With LDA, we obtain for a neutral V vacancy in Zr3V2Ge3 (space group P63/mcm) (32-atom cell, from the pure elements) (remark: doubtful: it includes the strain energy of another functional's geometry) a formation energy of 2.2 eV.